| Formula | Symmetry | Method | Result |
|---|---|---|---|
| O1 V1 Zr3 | No. 221 | r2SCAN meta-GGA | density 6.508 g/cm³; average nearest-neighbor distance ⟨dNN⟩ 2.398 Å; unit-cell edge length a 4.429 Å; average distance from the V site to its 12 nearest neighbors 3.132 Å |
| Cu1 Ge1 Mn2 | No. 123 | DFT-LDA | ΔEf 0.07 eV atom⁻¹ |